* AlN, Tc-for-Al substitution, charge state 0: r2SCAN (remark: such values missed their lab check, which had only other elements) mean initial-state Al 2p binding energy shift of 3 atoms at 2.8 Å from the defect centre, relative to the pristine crystal 0.01 eV, mean initial-state Al 2p binding energy shift of 6 atoms at 3.2 Å from the defect centre, relative to the pristine crystal -0.04 eV, mean initial-state Al 2p binding energy shift of 3 atoms at 3.3 Å from the defect centre, relative to the pristine crystal -0.11 eV, initial-state Al 2p core-level shift ΔE_B with respect to the perfect crystal for the atom at 4.6 Å from the defect centre 0.32 eV
* alpha-Al₂O₃, Ge-for-Al substitution, charge state +1: r2SCAN (remark: such values missed their lab check, which had only other elements) initial-state Al 2p core-level shift ΔE_B with respect to the perfect crystal for the atom at 2.7 Å from the defect centre 0.54 eV, mean initial-state Al 2p binding energy shift of 3 atoms at 2.8 Å from the defect centre, relative to the pristine crystal 0.46 eV, mean initial-state Al 2p binding energy shift of 2 atoms at 3.3 Å from the defect centre, relative to the pristine crystal 0.40 eV